DFT results

compound  symmetry  functional  formation energy [eV per atom]
PdTiTe2  P3m1  r²SCAN+rVV10  -0.7